Calculated properties

Nb3Co3Ni5 (Cm) / PBEsol (remark: doubtful: it includes the strain energy of another functional's geometry) / heat of formation: -0.21 eV atom⁻¹
α-quartz BeF2 (P3121), (0001) surface, 7.0 Å film / LDA / electron affinity: 3.02 eV
Ta2NbVO10 (Pm) / r2SCAN / cell length b: 3.722 angstrom / cell parameter along the c axis: 7.196 angstrom / β (conventional cell): 92.59 deg / Nb–neighbour distance averaged over the 6 closest atoms: 2.010 angstrom
ordered Hf0.5Zr0.5Cl4 (P2) / HSE03 (remark: doubtful: it includes the strain energy of another functional's geometry) / formation energy referenced to the P2/c phases of HfCl4 and ZrCl4: -0.126 meV atom⁻¹
ordered Sc0.25In0.75N (Pm-3m), neutral Va(Sc), supercell of 32 atoms / PBEsol / total spin moment per cell: 1.076 μ_B / largest single-site spin moment (m_max): 0.090 μ_B
rhombohedral Bi (R-3m), (11-20) surface, 11.4 Å film / r²SCAN+rVV10 (remark: doubtful) / work function φ: 4.36 eV [observed: Bi (rhombohedral, R-3m): work function = 4.4 eV (photoelectric)]
As4S3Se3, sheet / LDA (remark: doubtful) / electron affinity: 4.70 eV
rock-salt BaS / PBE+D3(BJ) / calculated energy gap: 2.12 eV [observed: band gap = 3.78 eV (rock salt, indirect)]